Simulation summary

wurtzite GaN (space group P63mc), Rh_Ga center, charge 0, spin 1, about C3v symmetry, nucleus: N with 3 Ga at 1.92 to 1.95 Å and 1 Rh at 2.07 Å, 2.07 Å from the atom with the most spin, mean of 3 alike
functional: r²SCAN on HSE06 geometries
quadrupole coupling eQVzz/h of ¹⁴N: 0.51 MHz
net spin on the atom (in its Voronoi cell): 0.189 electrons

wurtzite AlN (space group P63mc), Mg_Al-Li_Al complex, charge -1, spin 1, about Cs symmetry, nucleus: N with 2 Al at 1.85 Å, 1 Mg at 2.02 Å and 1 Li at 2.15 Å, with the most spin
functional: r²SCAN on HSE06 geometries
quadrupole coupling eQVzz/h of ¹⁴N: 5.53 MHz
net spin on the atom (in its Voronoi cell): 0.726 electrons